Simulation summary

Task: estimate the SCAN result for cubic Ni3Ag in #221.
Answer: magnetic moment 0.48 μB/atom

Task: estimate the r2SCAN result for orthorhombic Mn4Fe3Ni in #69.
Answer: magnetic moment 1.70 μB/atom

Task: estimate the HISS result for cubic LaMn2 in #227 (remark: not the ground state).
Answer: magnetic moment 3.10 μB/atom

Q: What does MGGAC give for MnNiZn6 in I4/mmm (at 12 GPa)?
A: The magnetic moment is 0.00 μB/atom.

Task: estimate the r2SCAN result for ZrCo5 in F-43m (-3.6% uniaxial strain along [111]).
Answer: magnetic moment 1.25 μB/atom

Task: estimate the r2SCAN result for tetragonal Fe5Pt2PdNi2 in #123 (-2.4% biaxial strain in the (100) plane).
Answer: magnetic moment 1.74 μB/atom

Q: What does SOGGA give for trigonal Cs2LiCrH6 in #164 (spins alternating (0001) planes)?
A: The magnetic moment is 0.00 μB/atom.

Q: What does HLE17 give for monoclinic RbRuO2 in #15 (at 1.5 GPa)?
A: The magnetic moment is 0.25 μB/atom.

Task: estimate the PBEsol result for monoclinic Pt4NiCu5 in #12.
Answer: magnetic moment 0.06 μB/atom

Q: What does OFR2 give for Co3Ni in R-3m (+3% biaxial strain in the (0001) plane)?
A: The magnetic moment is 1.43 μB/atom.

Task: estimate the HSE12 result for trigonal BaInVF6 in #156 (spins 120° spiral).
Answer: magnetic moment 0.00 μB/atom

Task: estimate the r2SCAN+SOC result for trigonal Mo2IrO6 in #164 (remark: not the ground state).
Answer: magnetic moment 0.43 μB/atom